DFT results

Calculations on an interstitial Ti atom (Tiᵢ) in wurtzite beryllia (in the lowest form on its migration path) with hybrid DFT (HSE06) (remark: not checked against measurements) yield a relaxation volume (charge state +2, electron reservoir at the VBM) of 19.3 Å³ and a trace of the relaxation volume tensor for q = +2, E_F at the CBM of 35.3 Å³.

With HSE06 on r²SCAN geometries, we obtain for La-doped cubic SrTiO₃ (Pm-3m) with 6.25% of the Sr sites substituted (1.0×10²¹ cm⁻³) (periodic array of neutral dopants, at the undoped r2SCAN lattice, no spin-orbit coupling) (remark: not checked against measurements; forms that distort the whole host were lower) a number of free electrons per dopant atom of 1.

With rev-vdW-DF2, we obtain for the reaction MoOBr2* → MoOBr* + Br* on Si-terminated Mo5Si3(110) a TS Mo···Br distance (bond cleavage) of 3.58 Å, a magnitude of the imaginary vibrational wavenumber at the saddle point, slab kept rigid of 21 cm⁻¹, a Q_ads^TS (Bader, net) of -1.17 e and a ZPE difference between transition state and initial state of -0.03 eV.

Calculations on a single Pd adatom at a B step (with a triangular microfacet) of Al(111) with r²SCAN+rVV10 (remark: the adatom is metastable, as it's lower once it enters or rearranges the surface) yield a minimum Al distance at the step's foot of 2.37 Å and a magnitude of the Hirshfeld spin moment at the step's foot of 0.00 μB.

With ωB97M-V/SMD//B3LYP-D4, we obtain for hydrolysis of the Ta–O bond in the Ta₂O₅ cluster model TaO(OH)₂-OTaO(OH)₂ by H2O in aqueous solution (no further explicit waters, etchant at 1 mol/L, hydrolysis) (remark: this method missed its lab check; includes the metal's uptake of water; the metal may hold too few waters; forms with a further bridge, which can be much lower, were left out) a relative electronic energy of the pre-reactive complex (separated reactants set to zero) of -50.2 kJ/mol, a ΔE_elec(TS, Ta–O cleavage) vs. separated reactants of -3.1 kJ/mol and a ΔE_elec of the product complex vs. separated reactants of -7.7 kJ/mol.

Calculations on a Sn–W defect pair (Sn_Hf–W_Hf) in monoclinic hafnium dioxide (space group P2₁/c) (in its lowest form at each charge) with hybrid DFT (HSE06) (remark: the supercell may bias an open shell's anisotropy; not checked against measurements) yield a ΔE_f (q = 0) at a hydrostatic volume change ΔV/V_0 = -1.5% of -51 meV, a ΔE_f (q = 0) at a hydrostatic volume change ΔV/V_0 = +1.5% of 55 meV, a formation enthalpy change of the defect in charge state 0 with -2% equibiaxial strain in the (001) plane of -174 meV, a formation enthalpy change of the defect in charge state 0 with +2% equibiaxial strain in the (001) plane of 115 meV, a strain-induced shift in formation energy for charge state q = 0, uniaxial stress along [100], ε = -1% of -8 meV and a strain-induced shift in formation energy for charge state q = 0, uniaxial stress along [100], ε = +1% of 10 meV.

With transition-state theory with Eckart tunneling on PW6B95-D3(BJ)//ωB97X-D3(BJ), we obtain for WO₂Cl₂ + GeH₃ → WO₂Cl + GeH₃Cl (abstraction, gas phase) (remark: not checked against measurements; strong spin-orbit coupling is left out) a log₁₀ of the rate coefficient in cm³ molecule⁻¹ s⁻¹ at 100 °C in the high-pressure limit of -15.0, a log₁₀ of the rate coefficient in cm³ molecule⁻¹ s⁻¹ at 200 °C in the high-pressure limit of -14.7, a log₁₀ of the rate coefficient in cm³ molecule⁻¹ s⁻¹ at 300 °C in the high-pressure limit of -14.4 and a log₁₀ of the rate coefficient in cm³ molecule⁻¹ s⁻¹ at 400 °C in the high-pressure limit of -14.3.

Calculations on an unsaturated bond on a C atom bonded to three Si atoms, close to the interface of SiO₂ on the polar faces of 4H-SiC, model 3 (0.7 Å into the 4H-SiC from interface 2, the C face, (000-1), of 4H-SiC against SiO2, total charge 0, reaction: C• + H2 → C-H + H) with HISS + transition-state theory with a kT/h prefactor (remark: one path at one site in one model; the same calculation in HSE06 missed its lab check) yield a log10(k_f/s⁻¹) with zero-point energy correction at 125 °C of 9.6, a log10(k_f/s⁻¹) with zero-point energy correction at 400 °C of 11.2, a log10 k_r (s⁻¹, ZPE-corrected, T = 125 °C) of 9.8 and a log10 k_r (s⁻¹, ZPE-corrected, T = 400 °C) of 11.3.

With PBEsol on HSE06 geometries, we obtain for a Mg–Sn defect pair (Mg_Zn–Sn_Zn) in wurtzite zinc(II) oxide (space group P6₃mc) (charge +1, spin 1/2, about Cs symmetry, nucleus: O with 1 Sn at 2.02 Å and 3 Zn at 2.04 to 2.05 Å, 2.02 Å from the atom with the most spin, mean of 2 alike) (remark: probably depends on the cell's size) an isotropic hyperfine parameter a for ¹⁷O of -84.9 MHz, an anisotropic part b of the ¹⁷O hyperfine interaction (A∥ = a_iso + 2b) of -6.79 MHz, a C_Q(¹⁷O) of -2.92 MHz and a N↑ − N↓ in the atom's Voronoi cell of 0.056 electrons.

Calculations on an ordered monolayer of the amine C12H27N (R-NH2 → RNH2*, R = dodecyl) on pristine (11̄02) face of the α polymorph of Al₂O₃ (4.11 molecules per nm², 1 per cell) with rev-vdW-DF2 yield a count of tail torsion angles in the gauche state of 0 per cell, a mean number of adsorbate–substrate bonds of 1 per molecule and a molecule–substrate bond length d(N–Al) of 2.02 Å.

Calculations on Co(acac)2(g) + O(g) → Co(CH₃C(O)CHC(CH₂)O)(acac)(g) + OH(g) (acac: acetylacetonate) with ωB97X-D3(BJ) yield an entropy of reaction at 298 K and 1 bar of 26.3 J/(mol K) and a ZPE contribution to the enthalpy of reaction of -12.7 kJ/mol.

Calculations on the aqueous reaction Si(OH)3(OC(O)(CH3)) + H3PO4 → CH3COOH + Si(OH)3(OP(O)(OH)2) (undissociated molecules at 1 mol/L in pure water, no explicit solvent) with ωB97M-V/C-PCM//B3LYP-D4 (remark: checked against only a few measurements) yield a free-energy change ΔG from reactants to products at 25 °C of -17.7 kJ/mol.